crystal	space group	case	theory	result
MoRu	Pmma, No. 51	-	r2SCAN meta-GGA	density of states within about 0.2 eV of the Fermi energy 1.164 states/eV per atom
SnSiC	P-3m1	-3% uniaxial strain along [1-100]	GGA-PBEsol	density of states within about 0.2 eV of the Fermi energy 0.144 states/eV per atom; elastic strain energy 8.538 meV per atom; tension-positive uniaxial stress -5.253 GPa